r2SCAN+rVV10 run on Pm-3m Ca3BiN(100)/R-3m MgCN2(01-12) junction finished: ideal work of separation (W_sep) = 0.844 J/m2, minimum atom–atom distance between film and substrate = 2.09 Å, interface dipole barrier = -0.360 eV
r2SCAN+rVV10 run on P3121 Te(10-10)/R3m InSe(0001) junction finished: ideal work of separation (W_sep) = 0.244 J/m2, minimum atom–atom distance between film and substrate = 3.52 Å, interface dipole barrier = -0.0989 eV